{"formula": "Mn3Pt", "sg": "Pm-3m", "case": "(311) surface, 4.3 Å film", "xc": "HSE06", "remark": "doubtful: it includes the strain energy of another functional's geometry", "γ_surf [J/m²]": 0.74}